Computed values

- CsGeP [P3m1]: GGA-PBEsol stiffness matrix element C33 54.63 GPa, stiffness matrix element C44 23.98 GPa, Poisson's ratio ν_H in the Hill approximation 0.255, isotropic aggregate V_P 3.682 km/s, S-wave velocity of the polycrystalline material 2.111 km/s, Debye temperature from elastic constants 229.9 K